Calculated properties

| Crystal | Space group | System | Method | Remark | Result |
|---|---|---|---|---|---|
| rhombohedral BTO | R3m | point defect La_Ti | r2SCAN with HSE06 band edges + a polaron self-interaction correction | such peaks were too low in GaN; this method missed its lab check on levels | luminescence band maximum for radiative capture of an electron by the defect with charge 0 2.23 eV |
| anatase (titania) | - | point defect Mn_i | r2SCAN with HSE06 band edges | a lower state may be missing; such peaks were too low in GaN | luminescence band maximum for radiative capture of an electron by the defect with charge +4 0.84 eV |
| bixbyite indium(III) oxide | Ia-3 | point defect Ag_In, substitutional on Wyckoff letter d (multiplicity 24), surrounded by 6 oxygen atoms averaging 2.19 Å away | r2SCAN with HSE06 band edges | such peaks were too low in GaN | luminescence band maximum for radiative capture of an electron by the defect with charge +1 0.71 eV |
| HfZrO4 | Cmmm | In on Zr's site | r2SCAN with HSE06 band edges + a polaron self-interaction correction | such peaks were too low in GaN; this method missed its lab check on levels | luminescence band maximum for radiative capture of an electron by the defect with charge 0 3.40 eV |